DFT results

Calculations on a free-standing 0.61 nm thick (112) film of Pt2Si (space group I4/mmm) (3 atomic layers, 300 K, current along [1-10]) with PBEsol + non-self-consistent spin-orbit coupling on rescaled r2SCAN geometries (remark: not checked against measurements) yield a ballistic conductance per unit width at E − EF = -0.2 eV of 2.46 G₀/nm, a ballistic conductance per unit width at E − EF = -0.1 eV of 2.33 G₀/nm, a ballistic conductance per unit width at E − EF = +0.1 eV of 2.79 G₀/nm and a ballistic conductance per unit width at E − EF = +0.2 eV of 3.56 G₀/nm. With RPBE on rescaled r2SCAN geometries, we obtain for a freestanding 1.5-nm-thick (100)-oriented thin film of triniobium aluminide (space group Pm3̄n, No. 223) (thickness: 11 atomic layers, termination: Al/Nb on each face, T = 300 K, J ∥ more conductive in-plane <100> axis) (remark: not checked against measurements; functionals differ widely on its moments) a ballistic conductance per unit width at E − EF = -0.2 eV of 8.00 G₀/nm, a ballistic conductance per unit width at E − EF = -0.1 eV of 7.51 G₀/nm, a ballistic conductance per unit width at E − EF = +0.1 eV of 6.46 G₀/nm and a ballistic conductance per unit width at E − EF = +0.2 eV of 6.37 G₀/nm. Calculations on a freestanding 2.95-nm-thick (001)-oriented thin film of niobium arsenide (space group I4₁md, No. 109) (thickness: 20 atomic layers, termination: asymmetric (Nb on top), top-side adsorbate: ordered F at 8.3 atoms/nm², temperature: 300 K, transport axis: in-plane <100> with the lower conductance) with PBEsol on rescaled r2SCAN geometries (remark: not checked against measurements) yield a ballistic electrical conductance per unit transverse length of 5.83 G₀/nm, a ballistic conductance per unit cross-sectional area of 0.155 ×10¹⁵ S/m², a bulk-normalized ballistic conductance per area of 2.85, a conductivity relative to bulk at the same constant relaxation time of 1.87 and a ballistic conductance ratio G/G_clean (same crystallographic direction) of 0.656. With RPBE on rescaled r2SCAN geometries, we obtain for a free-standing 1.21 nm thick (010) film of PdSi (space group Pnma) (7 atomic layers, 300 K, current along [100]) (remark: not checked against measurements) a ballistic electrical conductance per unit transverse length of 8.05 G₀/nm, a ballistic conductance per unit cross-sectional area of 0.511 ×10¹⁵ S/m², a bulk-normalized ballistic conductance per area of 0.879 and a conductivity relative to bulk at the same constant relaxation time of 0.552.